r2SCAN+rVV10 run on KBr2Cl (Pnma, orthorhombic) finished: highest Γ-point phonon frequency without LO–TO splitting = 266 cm⁻¹, frequency of the most intense Raman mode in the 150–450 cm⁻¹ range = 246 cm⁻¹, absolute Raman efficiency of the dominant line in the 150–450 cm⁻¹ window = 1454.2 10⁻⁹ per cm and steradian, total Raman scattering efficiency in the 150–450 cm⁻¹ range (excluding LO modes) = 3473.4 10⁻⁹ per cm and steradian, peak area of the strongest Raman mode in the 150–450 cm⁻¹ region normalized to the area of the entire spectrum = 32 %